Simulation summary

Q: What does hybrid DFT (HSE06) give for a defect pair of a substitutional Hf impurity at the Al site and a substitutional Zn impurity at the Al site in alpha-Al2O3 (charge +1, spin 1/2, about C1 symmetry, nucleus: Zn with 6 O at 1.91 to 2.19 Å, part of the defect, 1.95 Å from the atom with the most spin) (remark: HSE06, which gave the structure, may spread the hole too far)?
A: The ⁶⁷Zn quadrupolar coupling constant CQ is 35.5 MHz, the EFG asymmetry (Vxx − Vyy)/Vzz is 0.42, the Voronoi spin population of the atom is 0.105 electrons, the PAW-sphere s spin population of the atom is -0.016 electrons, the PAW-sphere p spin population of the atom is -0.005 electrons and the d-orbital spin population in the atom's PAW sphere is 0.131 electrons.

Task: estimate the DFT (r2SCAN) result for C trapped at a vacancy in Ag (space group Fm-3m) (C next to 6 Ag).
Answer: QTAIM atomic charge q(C) -0.69 e and Bader atomic volume of carbon 9.3 Å^3